Calculated properties

sphalerite-type Zn0.67Mg0.33O with Si occupying 4.17% of the cation sublattice and compensating vacancies occupying 4.17% of it, stress-free, one quasi-random Zn28Mg16Si2O48 cell by r²SCAN+rVV10 => effective coordination number of zinc 3.8, mean bond length of zinc atoms 1.959 angstrom, effective coordination number of magnesium 3.9, mean bond length of magnesium atoms 1.955 angstrom, effective coordination number of silicon 4.0, mean bond length of silicon atoms 1.651 angstrom